## clean ruthenium (0001) surface, reaction [C6H5N]H* + Hf(NEtMe)4 → [C6H5N]Hf(NEtMe)3* + HNEtMe (Hf(NEtMe)4 = tetrakis(ethylmethylamido)hafnium) at a full inhibitor layer of aniline (bound by aniline → C6H6N* + ½ H2; 1.9 per nm²), at a gas pressure of 10 Pa, in a 1.57 nm² simulation cell
transition-state theory on optB88-vdW//r2SCAN+rVV10 results
remark: not checked against measurements; with estimated vibrations
Arrhenius activation energy at 250 °C, relative to the adsorbed state: 0.49 eV
log10(k/s⁻¹) from the adsorbed state at 250 °C: 5.0
log10(k_rev/s⁻¹) at 250 °C: 3.4
−kB d ln k_des/d(1/T) of the gaseous product at 250 °C: 0.89 eV
log10 of the desorption rate constant of the gaseous product in s⁻¹ at 250 °C: 7.6
log10 of the probability of reaction per gas-surface collision at 250 °C: -3.3